DFT results

1. TaMoO4, two-dimensional crystal: DFT (r2SCAN) computed energy gap 0.00 eV
2. Li2NbSe2 (space group P-4m2): SevenNet-0 (machine-learned potential) (remark: doubtful: the cell is unstable against strain in DFT) single-crystal elastic constant C11 19.72 GPa, single-crystal elastic constant C12 33.30 GPa, single-crystal elastic constant C13 17.60 GPa, single-crystal elastic constant C33 26.83 GPa, single-crystal elastic constant C44 0.75 GPa
3. Bi5SbSe6 (space group P3m1): GFN1-xTB (tight binding) atomic volume 26.0 Å3/atom
4. iron carbide (space group Pnma), (100) plane strained biaxially by +0.75%: DFT (PBEsol) net magnetic moment μ 1.31 μB per atom [measured: unstrained Fe3C (cementite, Pnma): saturation moment per atom = 1.2 μB (291 K, average per Fe atom at 18 C)]
5. MgAg (space group R-3m), biaxially strained by -4.5% in the (0001) plane, cell otherwise fixed: EAM (force field) (remark: doubtful: it relaxed to a cell whose proportions differ from the given one's by over 8%) energy relative to the unstrained structure 47.45 meV/atom, avg. in-plane stress (+ = tension) -10.16 GPa
6. CaZn2As2 (space group P-3m1): DFT (PBEsol) computed minimum direct band gap 0.438 eV
7. TaNbCo6 (space group P-6m2), under uniaxial strain of -2.4% in the [0001] direction: DFT (PBEsol) strain averaged over the two transverse directions 0.641 %
8. Zn5S2Se2Te (space group I-4m2): Stillinger-Weber (force field) atomic volume 22.9 Å3/atom
9. In3AlO6 (space group Cm): DFT (PBE) computed energy gap 1.32 eV
10. InAlO3 (space group R-3c): MACE-MPA-0 (machine-learned potential) Hill shear modulus 49.72 GPa, modulus of elasticity (Hill average) 136.3 GPa, single-crystal elastic constant C11 288.1 GPa, single-crystal elastic constant C12 233.4 GPa, single-crystal elastic constant C13 80.21 GPa, single-crystal elastic constant C33 262.4 GPa
11. TaPtS4 (space group P2/m): DFT (LDA) electronic DOS in a window of about ±0.2 eV centered on the Fermi energy 0.533 states/eV per atom
12. manganese sulfide (space group I-4m2): DFT (LDA) maximum site-projected spin moment 3.558 μB [measured: MnS (α, Fm-3m): ordered moment = 5 μB (for Mn, low temperature, neutron diffraction)]
13. BaCu2S2 (space group I4/mmm), +2% uniaxial strain along [100]: hybrid DFT (HSE06) computed energy gap 1.24 eV [measured: unstrained BaCu2S2 (α, Pnma): band gap = 2.3 eV]
14. Mg2ZnO3 (space group P-3m1): DFT (PBEsol) enthalpy of formation -2.35 eV/atom
15. In2Al5Sb7 (space group I-4m2): PBE+D3 (remark: doubtful: it includes the strain energy of another functional's geometry) enthalpy of formation -0.14 eV/atom
16. Sn3Si4C5Ge2 (space group Cm): SCAN (remark: doubtful: it includes the strain energy of another functional's geometry) enthalpy of formation 0.40 eV/atom